Simulation summary

Sr₂ZrTiO₆ (space group I4/m) | HSE | calculated least direct gap 4.23 eV
Ag2TeI6 (space group C2) | r²SCAN | density 5.13 g/cm³ | energy above competing phases 20 meV/atom | cohesive energy 1.92 eV/atom